DFT results

[SevenNet-l3i5 (machine-learned potential)] BeZnO2 (space group P3m1), (11-20) surface, 5.9 Å film: surface energy σ = 0.5 J m-2
[PBEsol] TeSe(100) slab (space group No. 5), film thickness 16.5 Å: valence band maximum below the vacuum level = 5.3 eV
[HSE06@PBE] GeSiN2O (space group No. 9): calculated energy band gap = 5.2 eV
[PBE] Ga2AsSb (space group No. 25): unit-cell parameter a = 4.237 Å, unit-cell edge length b = 12.75 Å, lattice constant c = 5.952 Å
[SevenNet-l3i5 (machine-learned potential)] magnesium oxide (space group No. 166), N-for-O substitution, -2.4% (111) epitaxial strain, dopant fraction 1/16: energy of substitution = 5.7 eV
[r2SCAN] Pd2TeSe3 (space group P21), (100) surface, 18.2 Å film: valence band maximum below the vacuum level = 4.9 eV
[PET-OMat-S (machine-learned potential)] delta′-niobium nitride(10-10) slab (space group No. 194), film thickness 5.0 Å: surface energy σ = 1.6 J m-2
[PET-OMAD-S (machine-learned potential)] InGaS3 (space group No. 161) (remark: without LO-TO splitting): maximum zone-center phonon frequency (no LO-TO splitting) = 360 1/cm
[PBEsol] VCr2SeSTe4, neutral antisite vanadium on the Cr sublattice (6-fold site) in a sheet, 27-atom host supercell (remark: not the ground state; doubtful): work function Φ = 4.9 eV
[PBEsol] chromium monosilicide(001) slab (space group No. 198), film thickness 6.8 Å (remark: doubtful): work function Φ = 4.5 eV [experiment: CrSi (P213): work function 3.47 eV (298 K)]
[PBE] tantalum pentoxide, slab cut parallel to the (010) plane, t ≈ 13 Å, outermost O atoms replaced with S: electronic density of states near the Fermi level (within about 0.2 eV) = 0.276 states/eV per atom
[MACE-MPA-0+D3(BJ) (machine-learned potential)] YNbO4 (space group P21): E_form = -3.2 eV per atom
[PBEsol] HfMoN2 (space group P-6m2), neutral H interstitial, 36-atom cell: electronic density of states near the Fermi level (within about 0.4 eV) = 0.277 states/eV per atom
[PBEsol] LiSiTaO5 (space group No. 15): mean nearest-neighbour (NN) distance of silicon for a coordination number of 4 = 1.636 Å
[PBE] beta-tin(110) slab (space group No. 141), film thickness 8.4 Å: work function Φ = 4.3 eV [experiment: Sn (I41/amd): work function 4.4 eV (clean surface in vacuum)]
[LDA] niobium diarsenide (space group No. 139), neutral vacant Nb site, Nb-rich case, periodic cell with 27 atoms (remark: doubtful: it includes the strain energy of another functional's geometry): formation energy E_f = 2.4 eV
[PBEsol] YRu3B2 (space group No. 191), neutral vacant Y site, 36-atom host supercell: mean radial displacement of the defect's first coordination shell (positive outward) = -0.012 Å, max. displacement of host atoms = 0.385 Å
[LDA] FeB-type zirconium monosilicide: electronic density of states near the Fermi level (within about 0.4 eV) = 0.320 states/eV per atom
[PBE+D3(BJ)] 1T-HfSe2 (space group P-3m1), sheet, 2 layers: cleavage energy = 0.5 J m-2
[HSE06@PBE] alumotantite (aluminum tantalate): calculated largest gap near EF = 5.305 eV, calculated energy separation between the highest filled and lowest empty states = 5.305 eV
[PBEsol] CoIr3 (space group Pm-3m): volumetric mass density = 20.04 g/cm³, mean distance to the closest neighbouring atom = 2.651 Å, unit-cell parameter a = 3.749 Å, mean nearest-neighbour (NN) distance of iridium for a coordination number of 12 = 2.651 Å, mean nearest-neighbour (NN) distance of cobalt for a coordination number of 12 = 2.651 Å
[HSE06@PBE] silicon disulfide (space group No. 137), two-dimensional crystal, 1L: valence band maximum below the vacuum level = 6.3 eV
[PBEsol] gallium nitride(10-10) slab, film thickness 8.3 Å: valence band maximum below the vacuum level = 5.7 eV [experiment: GaN (P63mc): ionisation energy 7.5 eV (p-type; sum of electron affinity and band gap)]
[RPBE] YSc4Al2N7 (space group Cm), neutral Sc vacancy (site 4 of 4), 42-atom cell (remark: doubtful: the moment doesn't fit the electron count, so bands are partly filled on this k-mesh): net spin magnetization integrated over the cell = 0.882 μ_B, largest local spin magnetic moment μ_spin = 0.093 μ_B